First-principles data

B2 MnNi [Pm-3m] by r2SCAN+DMFT at 600 K with a fixed double counting, paramagnetic, with an assumed rate for phonons → ρ (paramagnetic, DMFT, T = 600 K) 105 μΩ-cm
tetragonal Mn3FeAl4 [P4/mmm] by r2SCAN+DMFT at 600 K with a fixed double counting, paramagnetic, with an assumed rate for phonons → ρ (paramagnetic, DMFT, T = 600 K) 137 μΩ-cm, paramagnetic DMFT Seebeck coefficient at 600 K 1 μV K⁻¹